ordered In$_{0.5}$Al$_{0.5}$P (space group P-4m2), Ag$_{\mathrm{Al}}$
functional: hybrid DFT (HSE06)
distance from the Ag atom to its nearest neighbour, P (charge 0): 2.44 Å
displacement of the Ag atom from the lattice site (charge 0): 0.12 Å
distance from the Ag atom to its nearest neighbour, P (charge -1): 2.48 Å
displacement of the Ag atom from the lattice site (charge -1): 0.03 Å
distance from the Ag atom to its nearest neighbour, P (charge -2): 2.49 Å
displacement of the Ag atom from the lattice site (charge -2): 0.01 Å